stannite-type copper cadmium tin sulphide, Pt on the Cd site, 1/4 substitution | DFT-PBEsol | ΔE_sub: 1.68 eV
CoSi₂TaZr in I4̄m2, no. 119, Fe on the Co site, 1/5 substitution | MACE-MPA-0 (machine-learned potential) | ΔE_sub: 0.05 eV
wurtzite ZnO in P63mc, Te substituting for Zn, 1 in 18 | DFT (r2SCAN) | ΔE_sub: 4.74 eV
C11b Cr2Al in I4/mmm, Cu substituting for Cr, 1 in 18 | DFT-PBEsol | ΔE_sub: 0.44 eV
A15 Mo3Sn in Pm-3n, In substituting for Sn, 1 in 8 | DFT (r2SCAN) | ΔE_sub: 0.24 eV
Ca2Al2O5 in Fmmm, Ga substituting for Al (4-fold site), 1 in 8 | hybrid DFT (HSE06) (remark: doubtful: it includes the strain energy of another functional's geometry) | ΔE_sub: 2.85 eV
V3Co in Pm-3n, Al substituting for V, 1 in 24 | BEEF-vdW | ΔE_sub: -0.22 eV
D019 InTi₃ in P6₃/mmc, no. 194, Ge on the Ti site, 1/18 substitution | DFT-PBEsol | ΔE_sub: -0.37 eV
Al₅Co₂ in P6₃/mmc, no. 194, Fe on the Co site (6-fold site), 1/8 substitution | r²SCAN+rVV10 | ΔE_sub: 1.18 eV
GaInN₅Sc₃ in R3m, no. 160, Ge on the In site, 1/4 substitution | DFT (LDA) (remark: doubtful: it includes the strain energy of another functional's geometry) | ΔE_sub: -0.07 eV
BaCo2Si2 in I4/mmm, Ni substituting for Si, 1 in 10 | PET-OMat-S (machine-learned potential) (remark: doubtful: this method may have relaxed the cell to another structure than the given one) | ΔE_sub: 2.54 eV
C₆Nb₃V₂W in Pm, no. 6, Zr on the Nb site (site 3 of 3), 1/6 substitution | DFT (r2SCAN) | ΔE_sub: -0.74 eV